Simulation summary

With DFT (r2SCAN), we obtain for VWN2 (P-6, no. 174) an energy of formation of -0.84 eV/atom. Calculations on GaMg3 (I4/mmm, no. 139) with DFT-PBEsol yield an energy of formation of -0.07 eV/atom. Calculations on Hf2ZrS2Se4 (C2, no. 5) with r2SCAN+rVV10 (remark: doubtful) yield a mean electron mass of 0.56 m_e. Calculations on Mg2GeO4 (I-42m, no. 121) with RPA@r2SCAN yield an energy of formation of -2.52 eV/atom. Calculations on MAX-phase GaTa2C (uniaxially strained by +1.2% along [1-100]) with hybrid DFT (HSE06) yield a calculated band gap of 0.00 eV. With DFT (LDA), we obtain for AlMoTi2N2 (Imm2, no. 44) (P = 4 GPa) a density of states within about 0.2 eV of the Fermi level of 0.636 states/eV per atom. Calculations on Mo3VN4 (P-6m2, no. 187) with PET-OMat-S (machine-learned potential) yield a lowest optical phonon at the zone centre (negative if imaginary) of 116.7 cm⁻¹. With DFT (LDA), we obtain for Cs3RbI4 (Cmmm) a mean electron mass of 0.33 m_e. Calculations on PbMnLa (P4/nmm, no. 129) with TM (remark: not the ground state) yield a volume of 26.3 Å³/atom. Calculations on TlScSe2 (P63/mmc, no. 194) (with the lattice vectors of YTlSe2) with DFT (r2SCAN) yield a mean distance to the nearest neighbour of 2.960 Å and a mean distance from the Sc site to its 6 nearest neighbours of 2.807 Å. With r2SCAN+rVV10, we obtain for Au3Na2KSbP (R3m, no. 160) ((0001) plane strained biaxially by +0.8%) a calculated band gap of 0.36 eV. With DFT (r2SCAN), we obtain for NiNb5 (Cmmm, no. 65) (P = 10 GPa) a lowest optical phonon at the zone centre (negative if imaginary) of 106.6 cm⁻¹. Calculations on CaSnTe2 (P4/mmm) with DFT (r2SCAN) yield an energy of formation of -1.09 eV/atom. Calculations on V4C3 (Cmmm, no. 65) with HSE12s yield a calculated band gap of 0.00 eV. With DFT-PBEsol, we obtain for KAsF6 (R-3, no. 148) (uniaxially strained by -3% along [0001]) a lowest optical phonon at the zone centre (negative if imaginary) of 21.66 cm⁻¹, a mean electronic relative permittivity of 2.009, a long-wavelength refractive index (mean over directions) of 1.417 and a birefringence (extraordinary less ordinary index) of 0.020. Calculations on AlIn3Sc3N7 (R3m, no. 160) with DFT (r2SCAN) yield a mean electron mass of 0.67 m_e.